DFT (PBE) run on Mn2VP12 [C2/c, No. 15] finished: largest on-site spin moment = 0.760 μB